{"formula": "B4PAsSb2", "sg": "Pmm2", "xc": "r2SCAN meta-GGA", "theoretical band gap [eV]": 0.37}
{"formula": "ordered Cs1.5K0.5Mo0.5W0.5O4", "sg": "P3m1", "xc": "DFT-LDA", "theoretical band gap [eV]": 4.68}
{"formula": "ordered LiAl0.5Ga0.5I4", "sg": "C2", "case": "+0.75% axial strain in the [001] direction", "xc": "DD-PBE0", "theoretical band gap [eV]": 4.89}
{"formula": "NdHI2", "sg": "P63/mmc", "xc": "HSE06+D3(BJ)", "remark": "doubtful: the cells may be in different spin or electronic states, so their differences needn't come from the stated change", "theoretical band gap [eV]": 2.90}
{"formula": "Ag2HgGeS4", "sg": "I-42m", "xc": "DFT-LDA", "remark": "doubtful: the gap is so narrow that the bands may be crossed or inverted", "theoretical band gap [eV]": 0.07}
{"formula": "SnB", "sg": "R3m", "xc": "r²SCAN+SOC", "theoretical band gap [eV]": 0.00}
{"formula": "Ba2AuCuP2", "sg": "P-6m2", "xc": "HSE06 hybrid DFT", "theoretical band gap [eV]": 0.00}
{"formula": "As2Se3", "sg": "P-3m1", "xc": "r²SCAN-L", "theoretical band gap [eV]": 0.62, "measured": "As2Se3 (amorphous): optical gap = 1.77 eV"}